DFT results

Crystal	Symmetry	Case	Method	Remark	Formation enthalpy [eV]
YPdAl<sub>5</sub>	P4/mmm	neutral antisite palladium on the aluminum sublattice (12-fold site), 28-atom cell, from the pure elements	DFT-r2SCAN	-	-1.37
Cu2SnCl6	-	neutral Sn vacancy in a sheet, 36-atom cell, from the pure elements	DFT (LDA)	doubtful: it includes the strain energy of another functional's geometry	3.13
NpCo<sub>2</sub>	Fd-3m	neutral vacant neptunium site, 24-atom cell, Np-rich	PET-OMat-S (machine-learned potential)	-	1.45
Cs<sub>2</sub>SrSn<sub>2</sub>Se<sub>4</sub>	C2/m	neutral vacant selenium site (7-fold site), 27-atom cell, from the pure elements	PET-OMat-S+D3(BJ) (machine-learned potential)	-	2.61
MgCu<sub>2</sub>Zn<sub>10</sub>	P-1	neutral vacant copper site, 26-atom cell, from the pure elements	DFT-PBEsol	-	0.70
AgAlSe<sub>2</sub>	P-4m2	neutral antisite silver on the selenium sublattice, 32-atom cell, from the pure elements	optB86b-vdW	doubtful: it includes the strain energy of another functional's geometry	3.30
SnSiO<sub>3</sub>	R-3	neutral lithium interstitial defect, 30-atom cell, from the pure elements	DFT-r2SCAN	-	0.51
In<sub>2</sub>Sb<sub>2</sub>SeTe<sub>5</sub>	Cm	neutral interstitial indium, 30-atom cell, from the pure elements	SOGGA	doubtful: it includes the strain energy of another functional's geometry	0.13
Ti<sub>3</sub>Cu<sub>2</sub>O	P4<sub>1</sub>32	neutral interstitial oxygen, 24-atom cell, from the pure elements	DFT-HSE06	doubtful: it includes the strain energy of another functional's geometry	-3.22
Ra<sub>2</sub>IrNiO<sub>6</sub>	Fm-3m	neutral vacant oxygen site, 30-atom cell, from the pure elements	DFT-PBEsol	-	2.45
RaThN<sub>2</sub>	P6<sub>3</sub>/mmc	neutral antisite thorium on the radium sublattice, 32-atom cell, from the pure elements	DFT-PBEsol	doubtful	-1.83
ordered Cd<sub>0.4</sub>Zn<sub>0.6</sub>S	Cm	neutral vacant sulfur site (site 2 of 5), 30-atom cell, from the pure elements	SOGGA11	doubtful: it includes the strain energy of another functional's geometry	2.41